DFT results

Ta3N5 in Cmcm, -2.4% biaxial strain in the (001) plane
functional: PBE
harmonic average of the effective mass of holes over crystal directions: 0.530 m₀
strain energy: 23.86 meV/atom
mean in-plane stress σ∥ (positive = tensile): -12.31 GPa

SnMg2GeO6 in R3
functional: PBE+D3
harmonic average of the effective mass of holes over crystal directions: 2.078 m₀

HfZrSr2O6 in P4/mmm, at 16 GPa
functional: PBEsol
remark: doubtful
harmonic average of the effective mass of holes over crystal directions: 1.151 m₀

SnPbSSe in Amm2, -2% uniaxial strain along [100]
functional: r²SCAN+rVV10
remark: doubtful
harmonic average of the effective mass of holes over crystal directions: 0.163 m₀

TiZr2HfO8 in C222, -3% uniaxial strain along [100]
functional: revTPSS
remark: doubtful
harmonic average of the effective mass of holes over crystal directions: 3.201 m₀

SnGeO2 in P4/nmm
functional: LAK
harmonic average of the effective mass of holes over crystal directions: 3.525 m₀

matlockite-type SrFCl in P4/nmm, -1.5% uniaxial strain along [100]
functional: LDA
harmonic average of the effective mass of holes over crystal directions: 1.384 m₀

Ga2ScLaO6 in P4/mmm, on the lattice of LaYGa2O6
functional: PBE
remark: doubtful
harmonic average of the effective mass of holes over crystal directions: 0.993 m₀

Al5InP6 in P31m
functional: PBE
harmonic average of the effective mass of holes over crystal directions: 0.400 m₀
G_VRH: 42.88 GPa
isotropic Young's modulus in the Voigt–Reuss–Hill (VRH) scheme: 108.8 GPa
second-order elastic constant C11: 141.1 GPa
second-order elastic constant C12: 53.57 GPa

La2MgO4 in I4/mmm, +0.8% uniaxial strain along [110]
functional: PBE+rVV10L
remark: doubtful
harmonic average of the effective mass of holes over crystal directions: 1.786 m₀

Zn4MgSe3Te2 in R3m
functional: PW91
harmonic average of the effective mass of holes over crystal directions: 0.252 m₀

In5Cl9 in R-3c, at 6 GPa
functional: PBEsol
remark: doubtful
harmonic average of the effective mass of holes over crystal directions: 1.424 m₀

Al2InYN4 in Cm
functional: PBE
remark: doubtful
harmonic average of the effective mass of holes over crystal directions: 0.677 m₀

Sn2TiSiO8 in P3m1, at 4 GPa
functional: MS2
harmonic average of the effective mass of holes over crystal directions: 3.175 m₀

BN (boron nitride) in P-6m2, -1.5% biaxial strain in the (0001) plane
functional: LDA
remark: doubtful
harmonic average of the effective mass of holes over crystal directions: 0.859 m₀

NbTaSc2O8 in I-4
functional: PBEsol
harmonic average of the effective mass of holes over crystal directions: 1.629 m₀

HgCd2Mg2Te5 in R3m
functional: PBEsol
harmonic average of the effective mass of holes over crystal directions: 0.142 m₀

CoMgGeO4 in Imma
functional: PBEsol
remark: doubtful
harmonic average of the effective mass of holes over crystal directions: 3.586 m₀

MnSiN2 (manganese silicon nitride) in Pna21
functional: r2SCAN
harmonic average of the effective mass of holes over crystal directions: 1.350 m₀
largest local spin magnetic moment μ_spin: 4.265 μ_B

TlAsF6 (thallium(I) hexafluoroarsenate) in R-3
functional: r2SCAN
remark: doubtful
harmonic average of the effective mass of holes over crystal directions: 3.213 m₀

InKP2S7 in C2, -1.5% biaxial strain in the (001) plane
functional: PBEsol
remark: doubtful
harmonic average of the effective mass of holes over crystal directions: 0.911 m₀

SrLi2GeS4 in I-42m, +1.6% biaxial strain in the (001) plane
functional: PBE
harmonic average of the effective mass of holes over crystal directions: 0.730 m₀

SrCaHf2O6 in I-42m, -3.6% biaxial strain in the (001) plane
functional: PBEsol
remark: doubtful
harmonic average of the effective mass of holes over crystal directions: 0.836 m₀

MgPbI4 in R-3m
functional: r2SCAN
harmonic average of the effective mass of holes over crystal directions: 0.954 m₀

PbSi2N4 in I-42d
functional: RPBE
remark: doubtful
harmonic average of the effective mass of holes over crystal directions: 2.258 m₀

NbTaLi2O6 in P4/mmm
functional: r2SCAN
remark: doubtful
harmonic average of the effective mass of holes over crystal directions: 1.652 m₀

beta-quartz germanium oxide, at 4 GPa
functional: PBE
remark: doubtful
harmonic average of the effective mass of holes over crystal directions: 3.536 m₀

zinc-blende SiSn
functional: optB88-vdW
harmonic average of the effective mass of holes over crystal directions: 0.059 m₀
G_VRH: 37.77 GPa
isotropic Young's modulus in the Voigt–Reuss–Hill (VRH) scheme: 91.28 GPa
second-order elastic constant C11: 89.25 GPa
second-order elastic constant C12: 33.59 GPa

NaH6TeO6F in R3, -1.6% uniaxial strain along [0001]
functional: PBEsol
remark: doubtful
harmonic average of the effective mass of holes over crystal directions: 5.197 m₀

Ge2ZrSnO6 in P4/mmm
functional: PBE
remark: doubtful
harmonic average of the effective mass of holes over crystal directions: 1.599 m₀

CsAu (caesium auride) in Pm-3m, on the lattice of RbAu
functional: PBEsol
harmonic average of the effective mass of holes over crystal directions: 0.092 m₀

GaAl2In2Y3N8 in Cm, -2.4% uniaxial strain along [100]
functional: PBEsol
harmonic average of the effective mass of holes over crystal directions: 0.741 m₀
strain energy: 6.074 meV/atom
stress along the uniaxial loading direction (positive for tension): -6.834 GPa